DFT results

substitutional Sn on an Ga site near the amorphous HfO2/amorphous InGaZnO4 interface, 2.9 Å into the amorphous InGaZnO4 from interface 1, at a site bonded to 4 O, Fermi level at the VBM of amorphous InGaZnO4, against grey Sn and α-Ga; HISS (remark: one site in one model; a hybrid's energy for a metal is a doubtful reference; not checked against measurements); formation energy (charge +1) -2.25 eV
adsorbed CHCCCHCO on Ir(100); rev-vdW-DF2 (remark: this method missed its lab check); formation energy (against CH4(g), H2O(g) and H2(g)) 5.41 eV
V_As close to the interface of Al2O3 and As-terminated GaAs(001), 0.7 Å into the GaAs from interface 1, the upper As-terminated (001) face of GaAs against Al2O3, at a site bonded to 2 Al + 2 Ga, Fermi level at the VBM of GaAs, against grey As; DFT (r2SCAN) (remark: one site in one model; the carrier is trapped on other atoms nearby; not checked against measurements); formation energy (charge -2) 4.35 eV
CCHNH2 adsorbed on Co/Si-terminated CoSi2(110); RPBE//rev-vdW-DF2 (remark: the same calculation in rev-vdW-DF2 missed its lab check); formation energy (against CH4(g), NH3(g) and H2(g)) 3.23 eV
interstitial chlorine in amorphous gallium zinc oxide (Ga:Zn = 1:2), at a site where it relaxes in charge state -1 to a chloride ion with Cl–Zn bond lengths of 2.35, 2.42 and 2.55 Å, Fermi level at the CBM, relative to ½Cl2; DFT (r2SCAN) (remark: a learned potential made the glass; not checked against measurements; one site in one model); formation energy (charge -1) -1.86 eV
COOH on Si-terminated HfSi(210) (b < c < a setting); optB88-vdW//rev-vdW-DF2 (remark: the same calculation in rev-vdW-DF2 missed its lab check); formation energy (against H2O(g), CH4(g) and H2(g)) 0.98 eV
atomic H on Al–Ir-terminated IrAl(110) in the presence of 7.8 preadsorbed H per nm², 1.02 nm² of surface per periodic cell; optB88-vdW//rev-vdW-DF2 (remark: the same calculation in rev-vdW-DF2 missed its lab check on clean surfaces); formation energy (against H2(g)) -0.44 eV; change in adsorption energy from the clean surface (positive if weaker) 0.13 eV
SiCl3 on nickel-terminated δ-Ni2Si(100) (axes b < a < c) with a pre-existing SiCl coverage of 3.8 per nm², 1.05 nm² of surface per periodic cell; RPBE//rev-vdW-DF2 (remark: the same calculation in rev-vdW-DF2 missed its lab check on clean surfaces); formation energy (against HCl(g), SiH4(g) and H2(g)) -2.53 eV; change in adsorption energy from the clean surface (positive if weaker) 0.27 eV